First-principles data

PBE run on Ti₂CaSrO₆ [P4/mmm, #123], at p = 2.5 GPa finished: volume change = -1.396 %
PBEsol run on layered perovskite Sr2MoO4 [I4/mmm], at 12 GPa finished: volume change = -6.581 %
PBE run on ZrHf [P6̄m2, #187], at p = 1.5 GPa finished: volume change = -1.442 %
r²SCAN+D3(BJ) run on InTaSe4 [P-6m2], at 0.5 GPa finished: volume change = -1.508 %
PBE run on Ni3Cu3Sn2 [R-3m], at 5 GPa finished: volume change = -3.316 %
r2SCAN run on InCuAg₂ [P3m1, #156], at p = 4 GPa finished: volume change = -4.295 %
PBE+D3(BJ) run on ReNbS₂Te₂ [P6̄m2, #187], at p = 3 GPa finished: volume change = -5.302 %
PBEsol run on YSc2Ga3N6 [P3m1], at 6 GPa finished: volume change = -2.713 %